Computed values

Task: estimate the DFT-PBEsol result for rutile manganese(II) fluoride(001) surface (P42/mnm) (8.3 Å film) (remark: not the ground state).
Answer: ionization potential 4.2 eV